Calculated properties

| compound | symmetry | system | theory | remark | result | expt. |
|---|---|---|---|---|---|---|
| K2Mn7Fe4O22H2 | P-1 | - | r2SCAN+U | - | formation energy from the elements -1.79 eV per atom | - |
| Ag2S (silver(I) sulfide) | Cmcm | (130) slab | r2SCAN | - | surface energy σ 0.38 J m⁻² | - |
| Ga3WN5 | R3m | - | r2SCAN | - | formation energy from the elements -0.38 eV per atom | - |
| BeLiSbO4 | Pnma | - | r2SCAN+rVV10 | - | formation energy from the elements -2.21 eV per atom | - |
| RbAu | P63/mmc | - | HSE06 | - | calculated band gap 2.44 eV | - |
| YTe2 | P4/nmm | - | r2SCAN+rVV10 | - | formation energy from the elements -1.38 eV per atom | - |
| B2O3 (boric oxide) | Pbcn | - | derived from r2SCAN and from diffusion Monte Carlo on cohesion (with LDA's fixed nodes) | - | E_coh/V (DMC) 0.892 eV/Å³ | - |
| NbYF6 | R-3m | - | r2SCAN | - | ρ 3.70 g/cm³; energy above the convex hull of competing phases 125 meV per atom; energy of cohesion 5.65 eV per atom | - |
| IrSb | P6_3/mmc | treated as non-magnetic | r2SCAN+rVV10 | - | ρ 13.48 g/cm³; energy of cohesion 5.42 eV per atom; DOS(EF) 0.439 per eV per atom | - |
| Cr2IrSe5 | P21/m | - | r2SCAN+rVV10 | the magnetic order is undecided | largest atomic magnetic moment 3.01 μB; volume magnetization μ0M 0.00 T; spin polarization ratio at the Fermi energy (absolute value) 0.00 %; energetic preference for ferromagnetism over the lowest-lying alternative ordering -2 meV per magnetic atom | - |
| Os7Ir3B10 | P-6m2 | no spin | r2SCAN | - | average volume per atom 10.4 Å3/atom | - |
| WNbO4 | I4_1md | - | r2SCAN | - | ρ 8.25 g/cm³; energy above the convex hull of competing phases 69 meV per atom; energy of cohesion 6.70 eV per atom; DOS(EF) 0.29 per eV per atom | - |
| BiGaO3 | Pm-3m | - | r2SCAN | - | high-frequency dielectric constant ε∞ (r2SCAN) 7.76 | - |
| Be5Zn7Si6O24 | P1 | - | G0W0@r2SCAN, before the exciton | - | one-shot GW bandgap before subtracting the exciton binding energy 6.90 eV | - |
| AlFe4GeO8 | P2_1 | (100) slab | r2SCAN | - | ionization energy 4.44 eV | - |
| Mn3Cu2Se4 | P-43m | (100) slab | r2SCAN | - | ionization energy 5.28 eV | - |
| WRuCu2O6 | P1 | - | r2SCAN | - | ρ 7.76 g/cm³; energy above the convex hull of competing phases 61 meV per atom; energy of cohesion 5.29 eV per atom; DOS(EF) 0.14 per eV per atom | - |
| FeSbO4 (ferric antimonate) | I4_1md | transition: Néel | r2SCAN+U fit to orders, Monte Carlo | - | Néel temperature TN from a fit to the energies of magnetic orderings 179 K | - |
| Fe5Si3 | I4_1/amd | - | r2SCAN | - | largest atomic magnetic moment 2.93 μB; volume magnetization μ0M 0.58 T; spin polarization ratio at the Fermi energy (absolute value) 61 %; energetic preference for ferromagnetism over the lowest-lying alternative ordering 16 meV per magnetic atom | Fe5Si3 (D8_8 (Mn5Si3 type), P63/mcm): ordered moment 1.55 μB (for Fe, 0 K, 6g site); Fe5Si3 (P63/mcm): saturation magnetisation 0.75 T |
| Au7As3 | Cmc2_1 | treated as non-magnetic | r2SCAN+rVV10 | - | formation energy from the elements 0.15 eV per atom | - |
| Nb2Fe | I41/amd | - | r2SCAN | - | average volume per atom 16.2 Å3/atom | - |
| BOF | Pnma | - | the RPA on formation and cohesion (on r2SCAN's orbitals) | - | ACFDT-RPA formation energy -2.73 eV per atom; RPA cohesive energy 5.66 eV per atom | B3O3F3 (phase not stated): formation enthalpy -2454 kJ/mol (298.15 K, solution calorimetry) |
| RuZr4Si4 | C2/m | (20-1) slab | r2SCAN | - | work function φ 4.08 eV | - |
| Ga6CoO | P-4 | - | r2SCAN | - | formation energy from the elements -0.42 eV per atom | - |